Calculated properties

crystal & case & theory & remark & result \\
\hline
indium zinc oxide (amorphous, 5 In per 1 Zn) & In atom (bonded to 6 O; 3.23 Å from the defect) at an O vacancy holding two H (charge +2; as one H on metal and a hydroxyl; the missing O was bonded to 3 In; nearest metals In at 2.0 Å, In at 2.1 Å, In at 2.3 Å, Zn at 3.4 Å and In at 3.6 Å) & LAK on r2SCAN geometries & such values missed their lab check, which had only other elements; a learned potential made the glass & QCC C_Q for In-115 103 MHz \\
amorphous InGaZnO_x (In/Ga/Zn molar ratio 5/1/6) & In atom (bonded to 5 O at 2.09 to 2.19 Å), defect-free, melt-quenched sample 5 & LAK on r2SCAN geometries & such values missed their lab check, which had only other elements; a learned potential made the glass & QCC C_Q for In-115 145 MHz \\
indium gallium oxide (amorphous, 2 In per 1 Ga) & In atom (bonded to 7 O at 2.11 to 2.46 Å), defect-free, melt-quenched sample 5 & r2SCAN with semicore states & such values missed their lab check, which had only other elements; a learned potential made the glass & QCC C_Q for In-115 131 MHz \\
amorphous In-Ga oxide (In:Ga = 3:1) & In atom (bonded to 6 O at 2.08 to 2.56 Å), defect-free, quenched sample 6 & LAK on r2SCAN geometries & such values missed their lab check, which had only other elements; a learned potential made the glass; the sign means little, as η is near 1 & QCC C_Q for In-115 -174 MHz \\
amorphous In2O3 & In atom (neighbours O at 2.06, 2.08 and 2.14 Å; H at 1.82 Å; nearest metal In at 3.33 Å; 1.82 Å from the defect) at an O vacancy holding two H (charge 0; as two H on metals; the missing O was bonded to 3 In; nearest metals In at 2.2 Å, In at 2.3 Å, In at 2.4 Å, In at 3.2 Å and In at 3.2 Å) & DFT (r2SCAN) & such values missed their lab check, which had only other elements; a learned potential made the glass; the sign means little, as η is near 1 & QCC C_Q for In-115 -268 MHz; electric-field-gradient (EFG) asymmetry η 0.93 \\
amorphous InGaZnO_x (In/Ga/Zn molar ratio 10/1/1) & In atom (bonded to 6 O; 3.80 Å from the defect) at an O vacancy holding one H (charge +1; as H on metal; the missing O was bonded to 4 In; nearest metals In at 2.1 Å, In at 2.1 Å, In at 2.5 Å, In at 2.9 Å and Zn at 3.7 Å) & HSE06 on r2SCAN geometries & such values missed their lab check, which had only other elements; a learned potential made the glass & QCC C_Q for In-115 251 MHz \\
amorphous InGaZnO_x (In/Ga/Zn molar ratio 2/3/1) & In atom (bonded to 6 O at 2.10 to 2.30 Å), defect-free, melt-quenched sample 8 & LAK on r2SCAN geometries & such values missed their lab check, which had only other elements; a learned potential made the glass & QCC C_Q for In-115 -144 MHz \\
amorphous InGaZnO_x (In/Ga/Zn molar ratio 4/1/1) & In atom (bonded to 6 O at 2.08 to 2.35 Å), defect-free, melt-quenched sample 5 & r2SCAN with semicore states & such values missed their lab check, which had only other elements; a learned potential made the glass & QCC C_Q for In-115 153 MHz \\
indium zinc oxide (amorphous, 1 In per 2 Zn) & In atom (bonded to 6 O; 3.15 Å from the defect) at interstitial H (charge +1; as a hydroxyl; nearest metals Zn at 2.2 Å, Zn at 2.5 Å, In at 2.6 Å, In at 2.6 Å and In at 2.8 Å) & LAK on r2SCAN geometries & such values missed their lab check, which had only other elements; a learned potential made the glass & QCC C_Q for In-115 126 MHz \\
amorphous InGaZnO_x (In/Ga/Zn molar ratio 3/2/1) & In atom (bonded to 6 O at 2.14 to 2.34 Å), defect-free, melt-quenched sample 6 & LAK on r2SCAN geometries & such values missed their lab check, which had only other elements; a learned potential made the glass & QCC C_Q for In-115 141 MHz \\
amorphous In-Zn oxide (In:Zn = 2:1) & In atom (bonded to 5 O; 2.57 Å from the defect) at an O vacancy holding one H (charge +1; as H on metal; the missing O was bonded to 2 In and 1 Zn; nearest metals Zn at 1.8 Å, In at 2.1 Å, In at 2.6 Å, In at 3.7 Å and Zn at 3.8 Å) & DFT (r2SCAN) & such values missed their lab check, which had only other elements; a learned potential made the glass; includes a lasting rearrangement of the glass & QCC C_Q for In-115 280 MHz; electric-field-gradient (EFG) asymmetry η 0.72 \\
amorphous In-Zn oxide (In:Zn = 1:5) & In atom (bonded to 5 O; to 6 O without the defect; 2.45 Å from the defect) at an O vacancy holding two H (charge 0; as two H on metals; the missing O was bonded to 2 In and 2 Zn; nearest metals Zn at 1.9 Å, In at 2.2 Å, In at 2.5 Å, Zn at 2.7 Å and Zn at 3.6 Å) & HSE06 on r2SCAN geometries & such values missed their lab check, which had only other elements; a learned potential made the glass & QCC C_Q for In-115 -339 MHz \\
indium gallium oxide (amorphous, 1 In per 1 Ga) & In atom (with a share of the trapped electrons; neighbours O at 2.15, 2.18, 2.20 and 2.47 Å; nearest metal Ga at 2.70 Å; 2.86 Å from the defect) at interstitial H (charge -1; as a hydroxyl; nearest metals Ga at 2.3 Å, Ga at 2.5 Å, In at 2.6 Å, Ga at 2.6 Å and In at 2.9 Å) & LAK on r2SCAN geometries & such values missed their lab check, which had only other elements; a learned potential made the glass; metals trap two of the electrons, and in HSE06 such forms are almost never as stable as charge +1; includes a lasting rearrangement of the glass; the sign means little, as η is near 1 & QCC C_Q for In-115 239 MHz; electric-field-gradient (EFG) asymmetry η 0.98 \\
amorphous In-Zn oxide (In:Zn = 1:1) & In atom (bonded to 5 O at 2.14 to 2.24 Å), defect-free, quenched sample 7 & LAK on r2SCAN geometries & such values missed their lab check, which had only other elements; a learned potential made the glass & QCC C_Q for In-115 227 MHz \\
amorphous InGaZnO_x (In/Ga/Zn molar ratio 2/1/3) & In atom (bonded to 6 O; 2.49 Å from the defect) at interstitial H (charge +1; as a hydroxyl; nearest metals Ga at 2.4 Å, In at 2.5 Å, Zn at 2.6 Å, Zn at 2.7 Å and In at 3.2 Å) & DFT (r2SCAN) & such values missed their lab check, which had only other elements; a learned potential made the glass; includes a lasting rearrangement of the glass & QCC C_Q for In-115 174 MHz; electric-field-gradient (EFG) asymmetry η 0.84 \\
amorphous In-Ga-Zn oxide (In:Ga:Zn = 3:1:2) & In atom (bonded to 6 O; 3.43 Å from the defect) at interstitial H (charge +1; as a hydroxyl; nearest metals In at 2.5 Å, Ga at 2.5 Å, In at 2.6 Å, In at 2.7 Å and Zn at 2.8 Å) & DFT (r2SCAN) & such values missed their lab check, which had only other elements; a learned potential made the glass & QCC C_Q for In-115 112 MHz; electric-field-gradient (EFG) asymmetry η 0.31 \\